Computed values

Compound; Space group; System; Functional; Remark; Highest-frequency Γ mode without LO–TO splitting [cm⁻¹]
trigonal ordered SnS₀.₇₅Se₀.₇₅Te₀.₅; P3m1; -; r2SCAN+rVV10; without LO-TO splitting; 310
orthorhombic Hf₂ZrGa₃; Cmmm; (001) in-plane biaxial strain of +2.25%, no out-of-plane cell relaxation; DFT (r2SCAN); without LO-TO splitting; 206
monoclinic HfNbMo₂N₄; P2/m; -; PET-MAD-S 1.6 (machine-learned potential); without LO-TO splitting; 558
monoclinic ordered ScHf₀.₅Zr₀.₅NO₂; C2; -; DFT (r2SCAN); without LO-TO splitting; 839